With r2SCAN meta-GGA, we obtain for HfRuFeGe (F-43m, no. 216) an a of 6.094 Å, a calculated density of 11.97 g/cm³, a mean nearest-neighbour distance of 2.639 Å and a mean bond length at the Hf site for 8-fold coordination of 2.639 Å.